| Crystal | System | Theory | Remark | Result |
|---|---|---|---|---|
| w-AlN | Zn_Al-Ge_Al complex, charge +1, spin 1/2, about C1 symmetry, nucleus: N with 3 Al at 1.84 to 1.89 Å and 1 Zn at 1.96 Å, 3.29 Å from the atom with the most spin | HSE06 hybrid DFT | - | ¹⁴N Fermi contact hyperfine constant 2.12 MHz; ¹⁴N anisotropic hyperfine constant b (A∥ = a + 2b) 3.28 MHz; quadrupolar coupling constant CQ for nitrogen-14 1.03 MHz; asymmetry of the EFG tensor 0.42; atomic spin population (Voronoi partitioning) 0.060 electrons; site-projected net spin of s character (PAW sphere) 0.002 electrons |
| cubic BN | H_i-S_N complex, charge +1, spin 1/2, about Cs symmetry, nucleus: N with 4 B at 1.52 to 1.58 Å, 3.92 Å from the atom with the most spin | DD-PBE0 on HSE06 geometries | this charge is never the stable one | ¹⁴N Fermi contact hyperfine constant 8.29 MHz; ¹⁴N anisotropic hyperfine constant b (A∥ = a + 2b) 0.68 MHz; quadrupolar coupling constant CQ for nitrogen-14 -0.54 MHz; atomic spin population (Voronoi partitioning) 0.013 electrons |